DFT results

formula, symmetry, case, experimental value, functional, remark, result
Ti₄Mo₄C₅, Cm, "neutral vacant titanium site (VTi) (site 1 of 3), 26-atom cell, from the pure elements", -, r2SCAN, doubtful: it includes the strain energy of another functional's geometry, E_form 4.75 eV
ordered Hf₀.₅Zr₀.₅N, P6̄m2, -, -, PBEsol, -, DOS within ~0.4 eV of EF 0.252 states/eV per atom
Al2PAs, R3m, "(11-20) surface, 6.0 Å film", -, PBE+D3(BJ), -, ionization energy 5.44 eV
CdI2-type NiO₂, -, "freestanding sheet, 4 layers", -, PBE+D3(BJ), doubtful, hole conductivity effective mass (directional harmonic mean) 2.999 mₑ
ordered SnSe₀.₅Te₀.₅(112̄0) slab, R3̄m, 4.4 Å film, -, LDA, doubtful: it includes the strain energy of another functional's geometry, specific surface energy 0.30 J m-2
stishovite (SiO₂), -, "(100) facet, 6.3 Å film", SiO2 (amorphous): ionisation energy = 9.4 eV, HSE06@PBE, -, ionization energy 10.08 eV
ordered Ge₀.₃₇₅Si₀.₆₂₅, Pm, "carbon incorporated on the germanium sublattice (CGe) (site 2 of 3), 1 in 12", -, r2SCAN, doubtful, ΔE_sub 1.60 eV
KAgIn₂Se₄, I4̄, -, -, WC, doubtful: it includes the strain energy of another functional's geometry, mixing energy relative to AgInSe₂ and KInSe₂ in the I4̄2d structure 58.82 meV/atom
MgSiN₂(112̄0) slab, R3̄m, 5.7 Å film, -, LDA, doubtful: it includes the strain energy of another functional's geometry, specific surface energy 2.29 J m-2
BN, P6̄m2, "freestanding sheet, 2 layers", -, HSE06@PBE, doubtful, ionization energy 6.68 eV
FeB-type YPt(100) slab, -, 10.4 Å film, -, r2SCAN, -, E_vac − EF 2.46 eV
Ni₂O₃, R3̄c, -, Ni2O3 (phase not stated): formation enthalpy = -489.5 kJ/mol, PBEsol, doubtful: it includes the strain energy of another functional's geometry, formation energy -0.88 eV per atom